First-principles data

Q: What does r2SCAN give for CaCo2P2 in I4/mmm?
A: The interband imaginary permittivity ε″ at 0.5 eV is 25, the interband imaginary permittivity ε″ at 0.75 eV is 23, the interband imaginary permittivity ε″ at 1 eV is 17, the interband imaginary permittivity ε″ at 1.25 eV is 13, the interband imaginary permittivity ε″ at 1.5 eV is 17 and the interband imaginary permittivity ε″ at 2 eV is 15.

Task: estimate the r2SCAN+rVV10 result for ordered Ba0.5Sr0.5ZnBi2 in I4mm.
Answer: interband imaginary permittivity ε″ at 3 eV 16 and interband imaginary permittivity ε″ at 5 eV 8.6

Task: estimate the r2SCAN result for CrB-type NiPr.
Answer: interband imaginary permittivity ε″ at 0.5 eV 42, interband imaginary permittivity ε″ at 0.75 eV 31, interband imaginary permittivity ε″ at 1 eV 29, interband imaginary permittivity ε″ at 1.25 eV 25, interband imaginary permittivity ε″ at 1.5 eV 28 and interband imaginary permittivity ε″ at 2 eV 24

Q: What does r2SCAN give for Y2Hf2N3 in C2/m?
A: The interband imaginary permittivity ε″ at 0.5 eV is 42, the interband imaginary permittivity ε″ at 0.75 eV is 33, the interband imaginary permittivity ε″ at 1 eV is 24, the interband imaginary permittivity ε″ at 1.25 eV is 20, the interband imaginary permittivity ε″ at 1.5 eV is 19 and the interband imaginary permittivity ε″ at 2 eV is 9.2.

Q: What does r2SCAN give for calcium tungsten nitride (Ca2W2N5) in C2/m?
A: The interband imaginary permittivity ε″ at 3 eV is 4.7 and the interband imaginary permittivity ε″ at 5 eV is 6.3.

Q: What does r2SCAN give for CuMnS2 in Pmma?
A: The interband imaginary permittivity ε″ at 0.5 eV is 15, the interband imaginary permittivity ε″ at 0.75 eV is 20, the interband imaginary permittivity ε″ at 1 eV is 12, the interband imaginary permittivity ε″ at 1.25 eV is 10, the interband imaginary permittivity ε″ at 1.5 eV is 10 and the interband imaginary permittivity ε″ at 2 eV is 5.5.

Q: What does r2SCAN give for TbAu2In intermetallic in Fm-3m?
A: The interband imaginary permittivity ε″ at 0.5 eV is 21, the interband imaginary permittivity ε″ at 0.75 eV is 51, the interband imaginary permittivity ε″ at 1 eV is 46, the interband imaginary permittivity ε″ at 1.25 eV is 38, the interband imaginary permittivity ε″ at 1.5 eV is 33 and the interband imaginary permittivity ε″ at 2 eV is 10.

Task: estimate the r2SCAN result for NbAs in P-6m2.
Answer: interband imaginary permittivity ε″ at 3 eV 20 and interband imaginary permittivity ε″ at 5 eV 13

Q: What does r2SCAN give for Ca3LaIn4 intermetallic in P4/mmm?
A: The interband imaginary permittivity ε″ at 3 eV is 8.5 and the interband imaginary permittivity ε″ at 5 eV is 4.7.

Task: estimate the r2SCAN result for Nb3Ru3Ir2 intermetallic in Pmmm.
Answer: interband imaginary permittivity ε″ at 0.5 eV 101, interband imaginary permittivity ε″ at 0.75 eV 63, interband imaginary permittivity ε″ at 1 eV 49, interband imaginary permittivity ε″ at 1.25 eV 35, interband imaginary permittivity ε″ at 1.5 eV 34 and interband imaginary permittivity ε″ at 2 eV 34

Task: estimate the r2SCAN result for Y3ScRh4 intermetallic in P4/mmm.
Answer: interband imaginary permittivity ε″ at 0.5 eV 78, interband imaginary permittivity ε″ at 0.75 eV 42, interband imaginary permittivity ε″ at 1 eV 32, interband imaginary permittivity ε″ at 1.25 eV 20, interband imaginary permittivity ε″ at 1.5 eV 14 and interband imaginary permittivity ε″ at 2 eV 9.0

Q: What does r2SCAN+U give for barium bismuth iron oxide (Ba4Bi3FeO12) in Im-3m?
A: The interband imaginary permittivity ε″ at 3 eV is 4.0 and the interband imaginary permittivity ε″ at 5 eV is 1.8.

Q: What does r2SCAN give for bismuth indium oxide (Bi2InO6) in P321?
A: The interband imaginary permittivity ε″ at 3 eV is 3.6 and the interband imaginary permittivity ε″ at 5 eV is 3.4.

Task: estimate the r2SCAN result for cerium nickel phosphide (CeNiP2) in I-4m2.
Answer: interband imaginary permittivity ε″ at 0.5 eV 20, interband imaginary permittivity ε″ at 0.75 eV 17, interband imaginary permittivity ε″ at 1 eV 19, interband imaginary permittivity ε″ at 1.25 eV 22, interband imaginary permittivity ε″ at 1.5 eV 34 and interband imaginary permittivity ε″ at 2 eV 19

Q: What does r2SCAN give for La2ScAg2 intermetallic in P4/mbm?
A: The interband imaginary permittivity ε″ at 0.5 eV is 102, the interband imaginary permittivity ε″ at 0.75 eV is 68, the interband imaginary permittivity ε″ at 1 eV is 46, the interband imaginary permittivity ε″ at 1.25 eV is 26, the interband imaginary permittivity ε″ at 1.5 eV is 16 and the interband imaginary permittivity ε″ at 2 eV is 10.

Task: estimate the r2SCAN result for Zr10AlSnSb4 in I422.
Answer: interband imaginary permittivity ε″ at 0.5 eV 65, interband imaginary permittivity ε″ at 0.75 eV 44, interband imaginary permittivity ε″ at 1 eV 35, interband imaginary permittivity ε″ at 1.25 eV 25, interband imaginary permittivity ε″ at 1.5 eV 20 and interband imaginary permittivity ε″ at 2 eV 15

Q: What does r2SCAN+rVV10 give for wurtzite mercuric sulfide in P63mc?
A: The interband imaginary permittivity ε″ at 0.5 eV is 3.4, the interband imaginary permittivity ε″ at 0.75 eV is 3.1, the interband imaginary permittivity ε″ at 1 eV is 2.9, the interband imaginary permittivity ε″ at 1.25 eV is 2.8, the interband imaginary permittivity ε″ at 1.5 eV is 2.8 and the interband imaginary permittivity ε″ at 2 eV is 2.9.

Q: What does r2SCAN+rVV10 give for Y2ScZrBi4 in P2/m?
A: The interband imaginary permittivity ε″ at 3 eV is 14 and the interband imaginary permittivity ε″ at 5 eV is 9.0.

Task: estimate the r2SCAN result for Sc3AuZn2 in P4/mmm.
Answer: interband imaginary permittivity ε″ at 3 eV 10 and interband imaginary permittivity ε″ at 5 eV 7.7

Q: What does r2SCAN give for palladium gold antimonide (Pd9Au2Sb) in P4/mmm?
A: The interband imaginary permittivity ε″ at 0.5 eV is 142, the interband imaginary permittivity ε″ at 0.75 eV is 83, the interband imaginary permittivity ε″ at 1 eV is 49, the interband imaginary permittivity ε″ at 1.25 eV is 35, the interband imaginary permittivity ε″ at 1.5 eV is 28 and the interband imaginary permittivity ε″ at 2 eV is 18.

Task: estimate the r2SCAN+rVV10 result for Ag3SF6 in Cmc21.
Answer: interband imaginary permittivity ε″ at 3 eV 1.3 and interband imaginary permittivity ε″ at 5 eV 2.1

Task: estimate the r2SCAN result for nickel gallium antimonide (Ni5Ga2Sb) in I4/mmm.
Answer: interband imaginary permittivity ε″ at 3 eV 8.1 and interband imaginary permittivity ε″ at 5 eV 10

Q: What does r2SCAN give for Ta3WMo2 in P4/mmm?
A: The interband imaginary permittivity ε″ at 0.5 eV is 40, the interband imaginary permittivity ε″ at 0.75 eV is 31, the interband imaginary permittivity ε″ at 1 eV is 26, the interband imaginary permittivity ε″ at 1.25 eV is 26, the interband imaginary permittivity ε″ at 1.5 eV is 24 and the interband imaginary permittivity ε″ at 2 eV is 15.

Task: estimate the r2SCAN result for molybdenum nickel silicide (Mo12NiSi3) in Pmmm.
Answer: interband imaginary permittivity ε″ at 3 eV 24 and interband imaginary permittivity ε″ at 5 eV 14